Computed values

r2SCAN+rVV10 gives SiH3(NMe2) adsorbed on bare hexagonal La2O3(0001) (associative (non-dissociative) adsorption at 0.83 nm⁻²) a shortest bond from adsorbate N to surface La of 2.61 angstrom, a shortest bond from adsorbate H to surface La of 2.35 angstrom, a shortest bond from adsorbate Si to surface O of 1.70 angstrom, a largest Si-N bond length change upon adsorption of 0.175 angstrom and a largest Si-H bond length change upon adsorption of 0.133 angstrom.